Computed values

According to HSE06 on r2SCAN geometries, an O atom (bonded to 3 Ga; 3.38 Å from the defect) at an O vacancy (charge 0; the missing O was bonded to 4 Ga; nearest metals Ga at 1.5 Å, Ga at 2.0 Å, Ga at 2.3 Å, Ga at 2.4 Å and Ga at 3.3 Å) in amorphous In-Ga-O with In:Ga = 1:5 (remark: such values missed their lab check; a learned potential made the glass) has a ¹⁷O quadrupole coupling C_Q (eQV_zz/h) of 5.20 MHz.
According to r²SCAN, an O atom (bonded to 2 In and 2 Ga; 2.76 Å from the defect) at an O vacancy (charge 0; the missing O was bonded to 3 Ga; nearest metals Ga at 1.6 Å, Ga at 2.0 Å, Ga at 2.1 Å, In at 3.3 Å and Ga at 3.4 Å) in amorphous In-Ga-O with In:Ga = 1:2 (remark: such values missed their lab check; a learned potential made the glass; includes a lasting rearrangement of the glass) has a ¹⁷O quadrupole coupling C_Q (eQV_zz/h) of 2.00 MHz and an electric field gradient asymmetry parameter of 0.80.
At the HSE06 on r2SCAN geometries level, an O atom (neighbours Zn at 1.89 Å (which has 4 O), Ga at 1.95 Å (5 O), In at 2.14 Å (5 O); 2.35 Å from the defect) at interstitial H (charge -1; as H on metal; nearest metals Zn at 1.6 Å, In at 2.0 Å, Zn at 2.4 Å, Zn at 2.6 Å and Zn at 3.2 Å) in amorphous In-Ga-Zn oxide (In:Ga:Zn = 5:1:6) (remark: such values missed their lab check; a learned potential made the glass; usually not the lowest form at this charge; includes a lasting rearrangement of the glass) shows a ¹⁷O quadrupole coupling C_Q (eQV_zz/h) of 4.18 MHz and an electric field gradient asymmetry parameter of 0.62.
According to LAK on r2SCAN geometries, an O atom (of a hydroxyl; neighbours Zn at 2.00 Å (which has 4 O), Zn at 2.03 Å (3 O), Zn at 2.05 Å (4 O); H at 0.998 Å; 1.0 Å from the defect) at interstitial H (charge -1; as a hydroxyl; nearest metals Zn at 2.4 Å, Zn at 2.4 Å, Zn at 2.4 Å, Zn at 2.7 Å and Ga at 2.9 Å) in amorphous Ga-Zn-O with Ga:Zn = 1:2 (remark: such values missed their lab check; a learned potential made the glass; it may ionize in a larger cell; metals trap two of the electrons, and in HSE06 such forms are almost never as stable as charge +1; includes a lasting rearrangement of the glass) has a ¹⁷O quadrupole coupling C_Q (eQV_zz/h) of -4.94 MHz and an electric field gradient asymmetry parameter of 0.55.
At the r²SCAN level, an O atom (bonded to 1 In and 2 Ga; 2.84 Å from the defect) at an O vacancy with one H 3.9 Å away (charge -1; as H on metal; the missing O was bonded to 1 In, 2 Ga and 1 Zn; the metals nearest to the vacant site are Ga at 1.8 Å, In at 2.0 Å, In at 2.2 Å, Zn at 2.5 Å and In at 3.2 Å) in amorphous In-Ga-Zn-O (In:Ga:Zn = 1:2:1) (remark: such values missed their lab check; a learned potential made the glass; the structure isn't a minimum in HSE06; metals trap two of the electrons, and in HSE06 such forms are almost never as stable as charge +1) shows a ¹⁷O quadrupole coupling C_Q (eQV_zz/h) of 4.94 MHz and an electric field gradient asymmetry parameter of 0.74.
According to LAK on r2SCAN geometries, an O atom (bonded to 2 Ga and 1 Zn at 1.82 to 1.95 Å) (the higher in coupling of 2 such) in amorphous Ga-Zn-O with Ga:Zn = 5:1 (sample 8, generated by quenching, no defect introduced) (remark: such values missed their lab check; a learned potential made the glass) has a ¹⁷O quadrupole coupling C_Q (eQV_zz/h) of 5.08 MHz.
At the r²SCAN level, an O atom (bonded to 2 In and 1 Ga; to 1 In, 1 Ga and 1 Zn without the defect; 2.42 Å from the defect) at an O vacancy (charge +2; the missing O was bonded to 3 In; nearest metals In at 2.2 Å, In at 2.4 Å, In at 2.7 Å, Ga at 2.8 Å and Zn at 3.3 Å) in amorphous In-Ga-Zn-O (In:Ga:Zn = 2:3:1) (remark: such values missed their lab check; a learned potential made the glass) shows a ¹⁷O quadrupole coupling C_Q (eQV_zz/h) of 6.19 MHz and an electric field gradient asymmetry parameter of 0.20.
At the HSE06 on r2SCAN geometries level, an O atom (bonded to 2 In, 1 Ga and 1 Zn; 2.81 Å from the defect) at an O vacancy holding one H (charge -1; as H on metal; the missing O was bonded to 1 In and 2 Ga; nearest metals Ga at 1.7 Å, Ga at 1.8 Å, In at 2.4 Å, Zn at 2.8 Å and Zn at 3.2 Å) in glassy InGaZnO4 (remark: such values missed their lab check; a learned potential made the glass; metals trap two of the electrons, and in HSE06 such forms are almost never as stable as charge +1) shows a ¹⁷O quadrupole coupling C_Q (eQV_zz/h) of 5.01 MHz.
According to r2SCAN with semicore states, an O atom (bonded to 1 In and 2 Ga at 1.84 to 2.21 Å) in amorphous In-Ga-Zn-O (In:Ga:Zn = 3:2:1) (sample 6, generated by quenching, no defect introduced) (remark: such values missed their lab check; a learned potential made the glass) has a ¹⁷O quadrupole coupling C_Q (eQV_zz/h) of -5.14 MHz.
At the r2SCAN with semicore states level, an O atom (bonded to 1 In, 1 Ga and 1 Zn at 1.86 to 2.03 Å) in amorphous In-Ga-Zn-O (In:Ga:Zn = 1:1:4) (sample 5, generated by quenching, no defect introduced) (remark: such values missed their lab check; a learned potential made the glass) shows a ¹⁷O quadrupole coupling C_Q (eQV_zz/h) of 4.56 MHz.
At the r²SCAN level, an O atom (bonded to 4 In; 3.76 Å from the defect) at an O vacancy (charge +2; the missing O was bonded to 1 In and 2 Zn; nearest metals Zn at 2.0 Å, Zn at 2.1 Å, In at 2.3 Å, Zn at 3.2 Å and In at 3.6 Å) in amorphous In-Zn-O with In:Zn = 5:1 (remark: such values missed their lab check; a learned potential made the glass) shows a ¹⁷O quadrupole coupling C_Q (eQV_zz/h) of -2.07 MHz and an electric field gradient asymmetry parameter of 0.78.
At the LAK on r2SCAN geometries level, an O atom (bonded to 1 In and 2 Zn; 2.89 Å from the defect) at interstitial H (charge +1; as a hydroxyl; nearest metals Zn at 2.3 Å, Zn at 2.4 Å, Zn at 2.8 Å, Zn at 2.9 Å and In at 2.9 Å) in amorphous In-Ga-Zn-O (In:Ga:Zn = 1:3:6) (remark: such values missed their lab check; a learned potential made the glass) shows a ¹⁷O quadrupole coupling C_Q (eQV_zz/h) of 4.76 MHz.